{"compound": "a-InGaZnO4 (low density, 4.75 g/cc)", "system": "O atom (neighbours Ga at 1.84 Å (which has 4 O), Ga at 1.86 Å (3 O), Zn at 1.91 Å (4 O); 2.99 Å from the defect) at an O vacancy with one H 3.6 Å away (charge 0; as H on metal; the missing O was bonded to 1 In, 2 Ga and 1 Zn; the metals nearest to the vacant site are Ga at 1.8 Å, Zn at 2.7 Å, Ga at 3.0 Å, Ga at 3.4 Å and Ga at 3.7 Å)", "method": "r²SCAN", "remark": "a learned potential made the glass; this form is never the stable one in HSE06", "local s spin magnetization inside the PAW sphere [electrons]": 0.010, "p-electron spin moment of the atom within its PAW sphere [electrons]": 0.063}
{"compound": "amorphous Ga-Zn oxide (Ga:Zn = 2:1)", "system": "Zn atom (neighbours O at 1.95, 1.98, 1.98 and 1.98 Å; nearest metal Zn at 2.96 Å; 3.92 Å from the defect) at an O vacancy (charge +1; the missing O was bonded to 2 Ga and 1 Zn; nearest metals Ga at 1.7 Å, Ga at 1.8 Å, Zn at 2.1 Å, Zn at 3.1 Å and Ga at 3.3 Å)", "method": "LAK on r2SCAN geometries", "remark": "a learned potential made the glass; this form is never the stable one in HSE06", "local s spin magnetization inside the PAW sphere [electrons]": 0.004, "p-electron spin moment of the atom within its PAW sphere [electrons]": 0.004, "d component of the site-projected spin magnetisation (PAW sphere) [electrons]": 0.002}